DFT results

tetragonal Hf3In2Zn2Zr (space group I4mm, no. 107)
functional: PET-OMAD-S (machine-learned potential)
transverse elastic wave velocity in the polycrystal: 2.124 km/s
Debye temperature Θ_D from the average sound velocity: 263.8 K

tetragonal CdHgSe4Zn2 (space group I-4, no. 82)
functional: MACE-MPA-0+D3(BJ) (machine-learned potential)
transverse elastic wave velocity in the polycrystal: 1.653 km/s
Debye temperature Θ_D from the average sound velocity: 187.6 K

orthorhombic CdCsCuTe2 (space group Cmme, no. 67)
functional: PBEsol
transverse elastic wave velocity in the polycrystal: 1.156 km/s
Debye temperature Θ_D from the average sound velocity: 119.2 K

orthorhombic Ag2AlTi (space group Cmcm, no. 63)
functional: EAM (force field)
remark: doubtful: it relaxed to a cell whose proportions differ from the given one's by over 8%
transverse elastic wave velocity in the polycrystal: 1.987 km/s
Debye temperature Θ_D from the average sound velocity: 257.6 K

tetragonal AgAu3In2Y2 (space group P-4m2, no. 115)
functional: PET-MAD-S 1.6 (machine-learned potential)
transverse elastic wave velocity in the polycrystal: 1.248 km/s
Debye temperature Θ_D from the average sound velocity: 152.1 K

monoclinic Br4CsIn2Na (space group P2/m, no. 10)
functional: HSE06
transverse elastic wave velocity in the polycrystal: 1.196 km/s
Debye temperature Θ_D from the average sound velocity: 118.0 K

Nb3W3Mo3MnFe2 (space group Imm2)
functional: SevenNet-0 (machine-learned potential)
transverse elastic wave velocity in the polycrystal: 1.872 km/s
Debye temperature Θ_D from the average sound velocity: 254.5 K

SrCaLa4In2N2 (space group I4/mmm)
functional: PBEsol
transverse elastic wave velocity in the polycrystal: 2.616 km/s
Debye temperature Θ_D from the average sound velocity: 291.9 K